First-principles data

1. Cs6RaCl8 in Fm-3m, #225: r2SCAN with spin–orbit coupling SOC-corrected r2SCAN band gap 5.55 eV